Computed values

When the Th₂Tl(332) surface [I4/mcm] is calculated with r²SCAN, the surface energy is 1.09 J/m2.

We ran r²SCAN on the ordered Mg₀.₅Zn₀.₅Se(112̄0) surface [R3m] and found that its surface energy is 0.46 J/m2.

We ran r²SCAN on the (114) surface of YPd5Ga2 [I4/mmm] and found that its surface energy is 1.38 J/m2.

We ran r²SCAN on the Er₂CuGa(110) surface [P4/mmm] and found that its surface energy is 1.21 J/m2.

We ran r²SCAN on the Ni₃Si(110) surface [I4̄] (no spin) and found that its surface energy is 1.92 J/m2.

When the Lu₂MgSe₄(111) surface [Fd3̄m] is calculated with r²SCAN, the surface energy is 0.76 J/m2.

We ran r²SCAN on the Th₂NiRu(112̄) surface [P2₁/m] (no spin) and found that its surface energy is 1.22 J/m2.

As measured, Al (fcc, Fm-3m) has a mean surface energy of 1.1 J/m². We ran r²SCAN+rVV10 on the Al(111) surface and found that its surface energy is 1.09 J/m2.